bare Ru(0001) slab, reaction HfCp(OMe)3 → Hf(C5H5)(OMe)2* + OMe* (HfCp(OMe)3 = (cyclopentadienyl)trimethoxohafnium) at a full inhibitor layer of acetic acid (bound by AcOH → C2H3O2* + ½ H2; 7.6 per nm²), less one molecule per cell,, 1.57 nm² surface unit cell, gas-phase pressure of 10 Pa; transition-state theory on rev-vdW-DF2//r2SCAN+rVV10 (remark: not checked against measurements; a product has no bond to the surface, and might desorb; an unconfirmed saddle; the inhibitors move aside, over an unknown barrier; the product can fall back, so it assumes a further step that takes 1 s; with estimated vibrations); base-10 logarithm of the per-site net rate in s⁻¹ at 150 °C, assuming no competing reactions: -22.7; base-10 logarithm of the per-site net rate in s⁻¹ at 250 °C, assuming no competing reactions: -19.4; base-10 logarithm of the per-site net rate in s⁻¹ at 350 °C, assuming no competing reactions: -17.2
amorphous HfO$_{2}$ with 6.7 OH/nm², reaction O-H* + MoF6 → O-MoF5* + HF (with that O pulled off the surface), 1.19 nm² surface unit cell, gas-phase pressure of 10 Pa; transition-state theory on optB88-vdW//r2SCAN+rVV10 (remark: r2SCAN+rVV10 missed its lab check on sticking probabilities; a higher saddle may lie on the way; a lower path may exist; includes a rearrangement of the surface; one patch of a glass that a learned potential made; other bonds change too; with estimated vibrations); base-10 logarithm of the per-site net rate in s⁻¹ at 150 °C, assuming no competing reactions: 1.9; base-10 logarithm of the per-site net rate in s⁻¹ at 250 °C, assuming no competing reactions: 3.7; base-10 logarithm of the per-site net rate in s⁻¹ at 350 °C, assuming no competing reactions: 4.1; base-10 logarithm of the per-site net rate in s⁻¹ at 450 °C, assuming no competing reactions: 4.1
amorphous SiO$_{2}$ with 4.1 OH/nm², reaction O-H* + Ru(tmm)(CO)3 → O-Ru(CO)3(tmm·H)* (Ru(tmm)(CO)3 = tricarbonyl(trimethylenemethane)ruthenium) at a full inhibitor layer of butanoic acid (bound by nPrCOOH + OH* → C4H7O2* + H2O; 3.4 per nm²), 1.45 nm² surface unit cell, gas-phase pressure of 10 Pa; transition-state theory on ωB97M-V//r2SCAN+rVV10 (remark: not checked against measurements; an unconfirmed saddle; one patch of a glass that a learned potential made; the product can fall back, so it assumes a further step that takes 1 s; the slab has a lower form; with estimated vibrations); base-10 logarithm of the per-site net rate in s⁻¹ at 150 °C, assuming no competing reactions: -21.7; base-10 logarithm of the per-site net rate in s⁻¹ at 250 °C, assuming no competing reactions: -20.3; base-10 logarithm of the per-site net rate in s⁻¹ at 350 °C, assuming no competing reactions: -19.3
bare W(110) slab, reaction Ru(EtCp)2 → Ru(EtCp)* + EtCp* (Ru(EtCp)2 = bis(ethylcyclopentadienyl)ruthenium) at a full inhibitor layer of trimethoxy(propyl)silane (bound by Si(nPr)(OMe)3 → SiC5H13O2* + CH2O* + ½ H2; 2.0 per nm²), 1.48 nm² surface unit cell, gas-phase pressure of 10 Pa; transition-state theory on r2SCAN+rVV10 (remark: not checked against measurements; a structure isn't fully relaxed; from a constrained structure, not a true saddle; includes a rearrangement of the surface; the final products' energy is unknown; the inhibitors move aside, over an unknown barrier; with estimated vibrations); base-10 logarithm of the per-site net rate in s⁻¹ at 150 °C, assuming no competing reactions: -39.5; base-10 logarithm of the per-site net rate in s⁻¹ at 250 °C, assuming no competing reactions: -32.3; base-10 logarithm of the per-site net rate in s⁻¹ at 350 °C, assuming no competing reactions: -27.4
amorphous Si$_{3}$N$_{4}$ with 4.3 NH$_{2}$ and 4.3 NH per 100 Å² of surface, reaction NH2* + triazole → C2H2N3* + NH3 (triazole = 1,2,4-triazole), 1.16 nm² surface unit cell, gas-phase pressure of 10 Pa; transition-state theory on HSE06-D3(BJ)//r2SCAN+rVV10 (remark: r2SCAN+rVV10 missed its lab check on sticking probabilities; a lower path may exist; its edge-sharing tetrahedra may be unusually reactive; one patch of a glass that a learned potential made; the slab has a lower form); base-10 logarithm of the per-site net rate in s⁻¹ at 150 °C, assuming no competing reactions: -5.5; base-10 logarithm of the per-site net rate in s⁻¹ at 250 °C, assuming no competing reactions: -4.5; base-10 logarithm of the per-site net rate in s⁻¹ at 350 °C, assuming no competing reactions: -3.9; base-10 logarithm of the per-site net rate in s⁻¹ at 450 °C, assuming no competing reactions: -3.4
hydroxylated monoclinic ZrO$_{2}$ ($\bar{1}$11) surface with a bridging OH density of 4.5 nm⁻², reaction Hf(NMe2)4 → Hf(NMe2)3* + NMe2* (Hf(NMe2)4 = tetrakis(dimethylamido)hafnium), 1.33 nm² surface unit cell, gas-phase pressure of 10 Pa; transition-state theory on rev-vdW-DF2//r2SCAN+rVV10 (remark: this method missed its lab check on sticking probabilities; includes a rearrangement of the surface; the product can fall back, so it assumes a further step that takes 1 s; with estimated vibrations); base-10 logarithm of the per-site net rate in s⁻¹ at 150 °C, assuming no competing reactions: -3.4; base-10 logarithm of the per-site net rate in s⁻¹ at 250 °C, assuming no competing reactions: -3.0; base-10 logarithm of the per-site net rate in s⁻¹ at 350 °C, assuming no competing reactions: -5.7; base-10 logarithm of the per-site net rate in s⁻¹ at 450 °C, assuming no competing reactions: -7.8
amorphous Al$_{2}$O$_{3}$ with 7.2 OH/nm², reaction Hf(OtBu)4 → Hf(OtBu)3* + OtBu* (Hf(OtBu)4 = tetrakis(tert-butoxo)hafnium), 2.22 nm² surface unit cell, gas-phase pressure of 10 Pa; transition-state theory on rev-vdW-DF2//r2SCAN+rVV10 (remark: this method missed its lab check on sticking probabilities; includes a surface proton's move; one patch of a glass that a learned potential made; other bonds change too; the product can fall back, so it assumes a further step that takes 1 s; the saddle may be that of another motion; the slab has a lower form; with estimated vibrations); base-10 logarithm of the per-site net rate in s⁻¹ at 150 °C, assuming no competing reactions: -1.5; base-10 logarithm of the per-site net rate in s⁻¹ at 250 °C, assuming no competing reactions: -5.0; base-10 logarithm of the per-site net rate in s⁻¹ at 350 °C, assuming no competing reactions: -7.3; base-10 logarithm of the per-site net rate in s⁻¹ at 450 °C, assuming no competing reactions: -9.1
bare TiN(100) surface, reaction MoCl5 → MoCl4* + Cl* at a full inhibitor layer of butanal (bound by butanal → C4H7O* + ½ H2; 5.6 per nm²), 1.78 nm² surface unit cell, gas-phase pressure of 10 Pa; transition-state theory on optB88-vdW//r2SCAN+rVV10 (remark: not checked against measurements; each molecule is taken to wait as the bound ion; from a constrained structure, not a true saddle; other bonds change too; the adsorbed precursor is ionized, so this holds only at about one per cell; the inhibitors move aside, over an unknown barrier; the product can fall back, so it assumes a further step that takes 1 s; the top may be a constrained point on the way into the layer; with estimated vibrations); base-10 logarithm of the per-site net rate in s⁻¹ at 250 °C, assuming no competing reactions: -7.3; base-10 logarithm of the per-site net rate in s⁻¹ at 400 °C, assuming no competing reactions: -8.9; base-10 logarithm of the per-site net rate in s⁻¹ at 550 °C, assuming no competing reactions: -10.0
bare Mo(110) slab, reaction Ru(tmm)(CO)3 → Ru(tmm)(CO)2* + CO* (Ru(tmm)(CO)3 = tricarbonyl(trimethylenemethane)ruthenium) at a full inhibitor layer of bis(dimethylamino)dimethylsilane (bound by SiMe2(NMe2)2 → SiC6H17N2* + ½ H2; 2.0 per nm²), 1.54 nm² surface unit cell, gas-phase pressure of 10 Pa; transition-state theory on r2SCAN+rVV10 (remark: not checked against measurements; from a constrained structure, not a true saddle; the inhibitors move aside, over an unknown barrier; the rate leaves out the wait in a deeper state, so may be far too fast; the top may be a constrained point on the way into the layer; with estimated vibrations); base-10 logarithm of the per-site net rate in s⁻¹ at 150 °C, assuming no competing reactions: 1.7; base-10 logarithm of the per-site net rate in s⁻¹ at 250 °C, assuming no competing reactions: 0.8; base-10 logarithm of the per-site net rate in s⁻¹ at 350 °C, assuming no competing reactions: 0.3